[r2SCAN+rVV10] tetragonal Rb5PdO2I in P4/mmm, no. 123: distance to the next valence band = 0.00 eV
[r2SCAN+rVV10] C13H20O7 in P21: distance to the next valence band = 0.00 eV
[r2SCAN+rVV10] rhombohedral Bi2SeS2 in R-3m, no. 166: distance to the next valence band = 0.43 eV
[r2SCAN+rVV10] monoclinic Tl3LaY2Te6 in C2/m, no. 12: distance to the next valence band = 0.89 eV
[r2SCAN+rVV10] rhombohedral TlBiTeSe in R3m, no. 160: distance to the next valence band = 1.06 eV
[r2SCAN+rVV10] Tl6I5Br in C2/m: distance to the next valence band = 0.32 eV
[r2SCAN] cubic K4CaZn3F12 in Im-3m, no. 229: distance to the next valence band = 0.34 eV
[r2SCAN+rVV10] tetragonal K2HgSiTe4 in I-42m, no. 121: distance to the next valence band = 0.00 eV
[r2SCAN+rVV10] ZnIn2Se4 in I-4: distance to the next valence band = 0.00 eV
[r2SCAN] K2TaPN4 in I-4: distance to the next valence band = 0.00 eV
[r2SCAN] Ag3PtRh3O8 in C2/m: distance to the next valence band = 0.09 eV
[r2SCAN] monoclinic LiVTe3O12 in P2, no. 3: distance to the next valence band = 0.23 eV